Simulation summary

Q: What does r²SCAN give for Mo substituting for Hf (Mo<sub>Hf</sub>) in Hf<sub>2</sub>Co<sub>3</sub>NiSi<sub>4</sub> (space group P-4m2, tetragonal) (1 out of 8)?
A: The DOS within ~0.4 eV of E<sub>F</sub> is 0.439 states/eV per atom, the spin polarisation of the electronic states near the Fermi level is 0.47 % and the highest spin magnetic moment among all atomic sites is 0.852 μB.

Task: estimate the vdW-DF3-opt2 result for CoNi<sub>3</sub>Ge<sub>4</sub> (space group Pm, monoclinic).
Answer: DOS within ~0.4 eV of E<sub>F</sub> 0.367 states/eV per atom

Task: estimate the SCAN+rVV10 result for Ga substituting for Ge (Ga<sub>Ge</sub>) in Mg<sub>2</sub>Ir<sub>5</sub>B<sub>2</sub>Ge (space group P4/mbm, tetragonal) (1 out of 4).
Answer: DOS within ~0.4 eV of E<sub>F</sub> 0.158 states/eV per atom

Q: What does HSE06 give for B substituting for C (B<sub>C</sub>) (site 1 of 2) in beta-niobium hemicarbide (x_B = 8.33%)?
A: The DOS within ~0.4 eV of E<sub>F</sub> is 0.359 states/eV per atom.

Task: estimate the PBEsol result for S substituting for Te (8-fold site) in Ni6GeTe2 (space group I4mm) (1 in 8).
Answer: DOS within ~0.4 eV of E<sub>F</sub> 0.637 states/eV per atom

Task: estimate the HSE06 result for a neutral vacant Pd site (Va<sub>Pd</sub>) in BaPtPd<sub>2</sub> (space group C2/m, monoclinic) (calculated in a cell of 36 atoms).
Answer: DOS within ~0.4 eV of E<sub>F</sub> 0.427 states/eV per atom

Task: estimate the r²SCAN+SOC result for a neutral Sc antisite on the Sr site (Sc<sub>Sr</sub>) (site 2 of 2) in Sr<sub>3</sub>ScIn<sub>12</sub> (space group P4/mmm, tetragonal) (calculated in a cell of 32 atoms).
Answer: DOS within ~0.4 eV of E<sub>F</sub> 0.496 states/eV per atom

Task: estimate the r²SCAN result for Sn substituting for Al (Sn<sub>Al</sub>) in Co<sub>4</sub>PtNiAl<sub>2</sub> (space group C2/m, monoclinic) (1 out of 8).
Answer: DOS within ~0.4 eV of E<sub>F</sub> 0.776 states/eV per atom, spin polarisation of the electronic states near the Fermi level -58.35 %, total spin moment per cell 26.55 μB and highest spin magnetic moment among all atomic sites 1.705 μB

Q: What does r²SCAN+rVV10 give for Cu substituting for As (Cu<sub>As</sub>) in trisilver arsenate (space group P-43n, cubic) (1 out of 4)?
A: The DOS within ~0.4 eV of E<sub>F</sub> is 0.370 states/eV per atom, the spin polarisation of the electronic states near the Fermi level is -50.32 %, the total spin moment per cell is 3.996 μB and the highest spin magnetic moment among all atomic sites is 0.914 μB.

Q: What does r²SCAN give for Mg<sub>4</sub>IrCu<sub>3</sub> (space group P4/mmm, tetragonal)?
A: The DOS within ~0.4 eV of E<sub>F</sub> is 0.360 states/eV per atom.

Q: What does PBEsol give for a neutral Ge antisite on the As site (Ge<sub>As</sub>) in La<sub>2</sub>Ni<sub>2</sub>GeAs (space group P-6m2, hexagonal) (calculated in a cell of 24 atoms)?
A: The DOS within ~0.4 eV of E<sub>F</sub> is 0.778 states/eV per atom.

Task: estimate the HSE06 result for Sc<sub>2</sub>GeS (space group R-3m, rhombohedral).
Answer: DOS within ~0.4 eV of E<sub>F</sub> 0.191 states/eV per atom

Task: estimate the PBEsol result for Fe substituting for Ni (Fe<sub>Ni</sub>) (site 2 of 3) in CaHf<sub>2</sub>Ni<sub>9</sub> (space group C2/m, monoclinic) (1 out of 27).
Answer: DOS within ~0.4 eV of E<sub>F</sub> 0.959 states/eV per atom, spin polarisation of the electronic states near the Fermi level -14.34 %, total spin moment per cell 5.373 μB and highest spin magnetic moment among all atomic sites 2.783 μB

Task: estimate the LDA result for As substituting for Au (As<sub>Au</sub>) in δ-AuSn (space group P6<sub>3</sub>/mmc, hexagonal) (1 out of 16).
Answer: DOS within ~0.4 eV of E<sub>F</sub> 0.381 states/eV per atom

Q: What does r²SCAN+SOC give for Pt substituting for Zr (Pt<sub>Zr</sub>) (6-fold site) in hexagonal zirconium(II) oxide (space group P-62m, hexagonal) (1 out of 27)?
A: The DOS within ~0.4 eV of E<sub>F</sub> is 0.218 states/eV per atom.

Task: estimate the PBEsol result for a neutral vacant C site (Va<sub>C</sub>) in Zr<sub>3</sub>C<sub>2</sub>Sn MAX phase (calculated in a cell of 36 atoms).
Answer: DOS within ~0.4 eV of E<sub>F</sub> 0.360 states/eV per atom

Task: estimate the HSE06 result for Sc substituting for Pu (Sc<sub>Pu</sub>) (next to 6 B, 2 Pu and 12 Rh) in Pu<sub>2</sub>Ir<sub>3</sub>Rh<sub>3</sub>B<sub>4</sub> (space group P6/mmm, hexagonal) (1 out of 4).
Answer: DOS within ~0.4 eV of E<sub>F</sub> 0.277 states/eV per atom, spin polarisation of the electronic states near the Fermi level 26.26 %, total spin moment per cell 17.49 μB and highest spin magnetic moment among all atomic sites 4.885 μB

Q: What does optB88-vdW give for Ca4Pd2N (space group I4/mmm)?
A: The DOS within ~0.4 eV of E<sub>F</sub> is 0.438 states/eV per atom.

Q: What does AM05 give for Ru substituting for Ir (Ru<sub>Ir</sub>) in MgNbIrNi (space group F-43m, cubic) (1 out of 8)?
A: The DOS within ~0.4 eV of E<sub>F</sub> is 0.865 states/eV per atom.

Q: What does optB86b-vdW give for a neutral Mg antisite on the In site (Mg<sub>In</sub>) in SrMg<sub>5</sub>In<sub>2</sub> (space group Immm, orthorhombic) (calculated in a cell of 24 atoms)?
A: The DOS within ~0.4 eV of E<sub>F</sub> is 0.420 states/eV per atom.

Task: estimate the HISS result for a neutral Mn vacancy in MnRh5Cu2 (space group I4/mmm) (32-atom cell).
Answer: DOS within ~0.4 eV of E<sub>F</sub> 0.474 states/eV per atom, spin polarisation of the electronic states near the Fermi level -4.50 %, total spin moment per cell 19.67 μB and highest spin magnetic moment among all atomic sites 4.324 μB

Task: estimate the r²SCAN result for Mo3Co (space group Pm-3n).
Answer: DOS within ~0.4 eV of E<sub>F</sub> 0.868 states/eV per atom, spin polarisation of the electronic states near the Fermi level -18.00 % and highest spin magnetic moment among all atomic sites 1.689 μB

Q: What does revTPSS give for Ni<sub>5</sub>AlSe<sub>2</sub> (space group I4/mmm, tetragonal)?
A: The DOS within ~0.4 eV of E<sub>F</sub> is 0.536 states/eV per atom.

Task: estimate the HSE06 result for As substituting for Cu (As<sub>Cu</sub>) in infinite-layer SrCuO<sub>2</sub> (1 out of 8).
Answer: DOS within ~0.4 eV of E<sub>F</sub> 0.120 states/eV per atom